DFT results

compound & case & theory & remark & ΔBE(Al 2p3/2) vs. gas-phase AlCl3 (reference Al bonded to 3 Cl) [eV] \\
\hline
hydroxylated monoclinic ZrO2(001), with 7.5 bridging OH per nm² & Al atom (in AlCl2; bonded to 2 Cl, and to 3 O of the surface) of the adsorbed product of the step O-H* + AlCl3 → O-AlCl2* + HCl, coverage 0.93 per nm² & PBEsol ΔSCF on r2SCAN+rVV10 geometries & not checked against measurements; the product may have lower forms & -3.49 \\